Calculated properties

amorphous InGaZnO4 capped with amorphous Al2O3, Al atom (bonded to 4 O at 1.77 to 1.96 Å and 1 F at 1.78 Å; bonded to the added F; 3.3 Å into the amorphous Al2O3 from the other interface) at an O vacancy with added 2 F (charge 0; 5.6 Å into the amorphous Al2O3 from the interface) in a stack by PBEsol ΔSCF on HSE06 geometries (remark: atoms' shifts narrowly missed their lab check; one small model of the interface; the frozen core made Al's shifts 12% off in test molecules) => core-level Al 2p binding-energy shift (relative to the same atom without the defect) 0.45 eV, initial-state part of the Al 2p shift (relative to the same atom without the defect) 0.39 eV, final-state (screening) part of the Al 2p shift (relative to the same atom without the defect) 0.06 eV